Computed values

DFT-HSE06 predicts that the P_C–Cl_C pair in 4H-SiC (in its lowest form at each charge) (remark: not checked against measurements) has a (0/−) acceptor level above the valence band of 3.05 eV, a dε(0/-1)/dP, referenced to the VBM of 7 meV/GPa and a pressure coefficient of the energy separation from the (0/-1) level up to the CBM of -4 meV/GPa.
HISS gives P on Si's site next to a vacancy of N in beta-Si3N4 in P63/m (on the N site with 3 Si neighbours at a mean 1.74 Å, net spin 0 μB at charge 0 and 1 μB at charge -1) (remark: one charge is never the lowest (negative U); this method missed its lab check) a (0/−) acceptor level above the valence band of 4.95 eV and a (0/−) acceptor level below the conduction band of 1.67 eV.
DFT-r2SCAN gives the Mg_Ga–Be_Ga pair in GaN (net spin 1 μB at charge +1 and 0 μB at charge 0) (remark: one charge is never the lowest (negative U); the spin is unsure; one charge would lose its carrier to a band; this method missed its lab check) a (+/0) donor level above the valence band of -0.10 eV and a (+/0) donor level below the conduction band of 2.47 eV.
G0W0 from r²SCAN + r²SCAN+rVV10 relaxation energies predicts that a Re_Zn center in ordered Mg0.5Zn0.5Se in P-4m2 (an ordered alloy) (remark: spin-orbit coupling matters here, and is left out; less sure for a partly filled d or f shell; the host's gap may be too narrow; not converged with the cell's size; not checked against measurements) has a (2+/+) double donor level above the valence band of 1.29 eV.
DFT-HSE06 predicts that an Os_Ti center in tetragonal TiSrO3 (net spin 2 μB at charge +2 and 3 μB at charge +1) (remark: depends on the cell's size; may include a distortion of the host itself) has a (2+/+) double donor level above the valence band of 1.29 eV and a (2+/+) double donor level below the conduction band of 2.06 eV.
DFT-HSE06 predicts that free-standing single layer of 1T-HfSe2 with one adsorbed nitrogen atom (remark: the same atoms are lower as another defect; such values missed their lab check) has a (+/0) donor level above the valence band of 0.42 eV, a (+/0) donor level below the conduction band of 0.95 eV and a charge-state transition energy E(+1/0) on the absolute vacuum scale of -5.72 eV.
DFT-HSE06 gives a Br_O center in ZrPbO3 in Pbam (on the 4f site with 2 Zr neighbours at a mean 2.05 Å) (remark: a lower state may be missing; the host's gap is unsure; this method missed its lab check) a (+/−) transition level above the valence band of 3.60 eV and a (+/−) transition level below the conduction band of 0.32 eV.
DFT-HSE06 predicts that an Au_i center in c-BAs (remark: a lower state may be missing; spin-orbit coupling matters here, and is left out; less sure for a partly filled d or f shell; a charge may not be stable; this method missed its lab check) has a (+/0) donor level above the valence band of 1.38 eV and a (+/0) donor level below the conduction band of 0.45 eV.
G0W0 from r²SCAN + r²SCAN relaxation energies gives a Nb_Cu center in cuprite (Cu2O) (remark: spin-orbit coupling matters here, and is left out; less sure for a partly filled d or f shell; a charge may not be stable; not converged with the cell's size; not checked against measurements) a (−/2−) double acceptor level above the valence band of 1.79 eV.
r²SCAN with HSE06 band edges + a hydrogenic model with r²SCAN's band mass predicts that interstitial Ag in MgZn3Se4 in P-43m (an ordered alloy) (remark: a lower state may be missing; less sure for a partly filled d or f shell; the host's gap may be too narrow) has a (+/0) donor level above the valence band of 2.61 eV and a (+/0) donor level below the conduction band of 0.03 eV.
DFT-HSE06 predicts that Ca on Zr's site in ZrO2 in P42/nmc (remark: the host's gap may be too narrow) has a (0/2−) transition level above the valence band of 1.63 eV.
DFT-HSE06 predicts that a Re_Ga center in β-Ga2O3 (on the Ga site with 4 O neighbours at a mean 1.84 Å, net spin 0 μB at charge +4 and 1 μB at charge +3, in a metastable form at charge +3) has a (4+/3+) transition level above the valence band of 1.02 eV and a (4+/3+) transition level below the conduction band of 3.19 eV.
DFT-HSE06 predicts that the Li_Zn–Ag_Zn pair in ZnO (in its lowest form at each charge) (remark: the pair may not be bound; not checked against measurements) has a (−/2−) double acceptor level above the valence band of 1.77 eV, a dε(-1/-2)/dP, referenced to the VBM of 10 meV/GPa and a pressure coefficient of the energy separation from the (-1/-2) level up to the CBM of 6 meV/GPa.
DFT-HSE06 gives a Fe_i center in Si2CN4 in Aea2 (remark: a lower state may be missing; less sure for a partly filled d or f shell; the host's gap may be too narrow; this method missed its lab check) a (2+/+) double donor level above the valence band of 2.27 eV, a (2+/+) double donor level below the conduction band of 3.51 eV, a (+/0) donor level above the valence band of 3.34 eV, a (+/0) donor level below the conduction band of 2.44 eV, a (0/−) acceptor level above the valence band of 3.78 eV and a (0/−) acceptor level below the conduction band of 2.00 eV.
DD-r²SCAN predicts that a Sc_Ge center in rutile GeO2 in P4_2/mnm (in its lowest form at each charge) (remark: not checked against measurements) has a (0/−) acceptor level above the valence band of 0.87 eV, a dε(0/-1)/dP, referenced to the VBM of -5 meV/GPa and a pressure coefficient of the energy separation from the (0/-1) level up to the CBM of 57 meV/GPa.
DFT-r2SCAN predicts that Si on C's site next to a vacancy of C in C in Fd-3m (net spin 1 μB at charge -1 and 0 μB at charge -2) (remark: this method missed its lab check) has a (−/2−) double acceptor level above the valence band of 1.91 eV and a (−/2−) double acceptor level below the conduction band of 2.45 eV.